Calculated properties

* disordered RuO2 layer on Ru(0001), with 3.8 OH per nm² (a model of ruthenium's native oxide), MoCl5 adsorbed, 1.57 nm² cell: r2SCAN+rVV10 (remark: includes a change of the surface's moments; includes a rearrangement of the surface; one patch of a glass that a learned potential made) shortest distance from the molecule's Mo to the surface's O 1.87 Å, shortest distance from the molecule's Cl to the surface's Ru 2.32 Å, shortest distance from the molecule's Cl to the surface's H 2.20 Å, maximum Mo-Cl bond elongation upon adsorption 16 %, Bader charge of the adsorbate -0.17 e
* SiOCH model surface of methylated a-SiO2 (2.8 Si-CH3/nm², 1.4 OH/nm²), MoOF4 adsorbed, surface cell area 1.45 nm²: r2SCAN+rVV10 (remark: one patch of a glass that a learned potential made; the slab may have a lower form) shortest distance from the molecule's Mo to the surface's O 2.45 Å, shortest distance from the molecule's F to the surface's H 1.89 Å, Bader charge of the adsorbate -0.07 e